We ran r2SCAN+SOC on a neutral Hf vacancy in HfZr3NbN5 (space group I4mm) (50-atom cell, from the pure elements) (remark: doubtful: it includes the strain energy of another functional's geometry) and found that its defect formation energy is 1.90 eV.
When a (110) thin film of LaAu₂ (thickness of about 8 Å, with substitution of the outermost Au by Ag) is calculated with PBEsol, the mean distance to the nearest neighbour is 2.861 Å, the height between the outermost atoms is 7.012 Å and the distance from a replaced site to the nearest atom of the rest of the film is 2.768 Å.
When MnCu₃O₄ (space group Fmmm) is calculated with PBEsol (remark: doubtful), the energy of mixing from CuO and MnO in the P42/mmc structure is -50.90 meV/atom.
When AgAl (space group Fd3̄m) is calculated with PBEsol, the density of states within about 0.4 eV of the Fermi level is 0.352 states/eV per atom.
We ran MACE-MPA-0+D3(BJ) (machine-learned potential) on a sodium-on-magnesium substitution in MgO (space group Fm3̄m) (1/16 substitution) and found that its substitution energy is 3.92 eV.
When a lead-on-bismuth substitution in In₃Bi₃Se₈ (space group R3̄m) (1/6 substitution) is calculated with PBEsol, the density of states within about 0.4 eV of the Fermi level is 0.202 states/eV per atom.
We ran LDA on Zn₂PBr (space group I4̄2d) and found that its theoretical widest gap near the Fermi level is 1.597 eV and its theoretical gap between filled and empty levels is 1.597 eV.
When Cs3RbPb4Br12 (space group Im-3m) is calculated with HSE06, the energy of formation is -1.44 eV/atom.